Computed values

Formula & Space group & Method & Heat of formation [eV atom⁻¹] \\
\hline
Lu(SO4)(OH) & Pnma & DFT (r2SCAN) & -2.23 \\
K$_{2}$PdBi$_{2}$ & Cmcm, orthorhombic & r2SCAN+rVV10 & -0.46 \\
BaPb$_{2}$F$_{6}$ & P-6, hexagonal & PBE0 & -2.92 \\
Rb$_{4}$CdV$_{5}$O$_{15}$Cl & P4, tetragonal & DFT (r2SCAN) & -2.45 \\